Calculated properties

1. amorphous InGaZnO4 of low density (4.75 g/cm³), Ga atom (with a share of the trapped electrons; neighbours O at 1.82, 1.85 and 1.88 Å; nearest metal In at 2.65 Å; 1.9 Å from the defect) at an O vacancy holding one H (charge -1; as H on metal; the missing O was bonded to 2 In and 1 Ga; nearest metals Ga at 1.9 Å, In at 2.0 Å, In at 2.2 Å, Zn at 3.3 Å and Zn at 3.4 Å): DFT-r2SCAN (remark: such values missed their lab check; a learned potential made the glass; the structure isn't a minimum in HSE06; metals trap two of the electrons, and in HSE06 such forms are almost never as stable as charge +1) quadrupole interaction constant C_Q of the ⁷¹Ga nucleus 11.1 MHz, electric field gradient asymmetry parameter 0.64
2. OH-terminated amorphous SiO2 (4.1 OH nm⁻²), band of the O-H stretch of OH bonded to Si (2 modes per cell) at the reacting site before the step O-H* + SiH2I2 → O-SiH2I* + HI, computational cell 1.5 nm² in area: rev-vdW-DF2 (remark: one small patch, and a learned potential made the glass) average interatomic distance in the bonds that stretch 0.970 Å
3. clean molybdenum (110) surface, MoO2Cl2 adsorbed on a full inhibitor layer of thiophene (bound by thiophene → C4H4S*; 2.6 per nm²), less one molecule per cell,, 1.54 nm² of surface per supercell: transition-state theory on r2SCAN+rVV10 (remark: not checked against measurements; with estimated vibrations) Arrhenius E_des for intact molecular desorption at 400 °C 5.39 eV, log10(ν_des / s⁻¹) for desorption of the intact molecule at 400 °C 18.2, decadic logarithm of the molecular desorption rate constant in s⁻¹ at 250 °C -33.8, decadic logarithm of the molecular desorption rate constant in s⁻¹ at 400 °C -22.2, decadic logarithm of the molecular desorption rate constant in s⁻¹ at 550 °C -14.8
4. Si(100)-(2×1) with the dangling bond of every dimer atom saturated by one H, In atom (bonded to H and 3 Cl) of intact adsorbed InCl3, adsorbate coverage of 0.85 per nm²: r2SCAN on r2SCAN+rVV10 geometries (remark: at best metastable, as a reacted form is lower; less sure, as electrons probably drifted into a level that the hole pulls down) q_Bader(In) with the core hole (hole charge included) 1.88 e, increase in the adsorbate's Bader electron population with the core hole (an overestimate of the charge transfer) 0.28
5. reaction Ir(MeCp)(cod)* → Ir(cyclo[C(CH2)CHCHCHCH])(cod)* + H* on Ir(111) precovered with 1.2 (MeCp) per nm², 1.61 nm² cell, cod: 1,5-cyclooctadiene: rev-vdW-DF2 (remark: this method missed its lab check on clean surfaces' barriers; it binds differently on the clean surface) ΔΔE_TS (covered − clean, each vs. gas phase) 0.40 eV
6. monoclinic HfO2, Li interstitial, charge +1, atom: O with 1 Li at 1.81 Å and 3 Hf at 2.11 to 2.16 Å, 1.8 Å from the defect: r2SCAN ΔSCF (remark: such values missed their lab check) O 1s XPS chemical shift vs. the equivalent site in the defect-free crystal 0.45 eV, O 1s binding energy minus its site-averaged value in the defect-free lattice 0.21 eV, O 1s BE shift due to initial-state effects, relative to the same lattice site in the pristine bulk 0.36 eV, final-state contribution to the O 1s core-level shift relative to the same site in the perfect crystal 0.09 eV
7. one adsorbed Al atom on an Cu(111) substrate: DFT-PBEsol (remark: the same calculation in r2SCAN+rVV10 missed its lab check on barriers) Ed (hopping, easiest direction) 0.048 eV
8. clean ruthenium (0001) surface, reaction Ru(PhEt)(Et-chd) → Ru(PhEt)* + Et-chd* (Ru(PhEt)(Et-chd) = (1-ethyl-1,4-cyclohexadiene)(ethylbenzene)ruthenium) at a full inhibitor layer of acetylacetone (enol) (bound by Hacac → C5H7O2* + ½ H2; 2.5 per nm²), A = 1.57 nm², P = 10 Pa: transition-state theory on optB88-vdW//r2SCAN+rVV10 (remark: not checked against measurements; from a constrained structure, not a true saddle; the inhibitors move aside, over an unknown barrier; with estimated vibrations) log10 of the rate constant from the adsorbed state in s⁻¹ at 250 °C -23.7